{"compound": "solid Lu(C2H12B2N)3(thf) (C2H12B2N has SMILES [BH3-][N+]([BH3-])(C)C)", "system": "P21/c molecular crystal with 4 formula units in the primitive unit cell", "method": "rev-vdW-DF2", "lowest optical phonon frequency at Γ [cm⁻¹]": 28}
{"compound": "solid Sn(C7H11N2)2 (C7H11N2 has SMILES CN(C)Cc1ccc[n-]1)", "system": "P21/c molecular crystal with 4 formula units in the primitive unit cell", "method": "rev-vdW-DF2", "lowest optical phonon frequency at Γ [cm⁻¹]": 19}
{"compound": "solid Ca(C9H10BN6)2 (C9H10BN6 has SMILES c1cnn([BH-](n2cccn2)n2cccn2)c1)", "system": "molecular crystal, P21/c symmetry, primitive-cell Z = 4, hypothetical structure with the Sr analogue as template", "method": "rev-vdW-DF2", "lowest optical phonon frequency at Γ [cm⁻¹]": 19}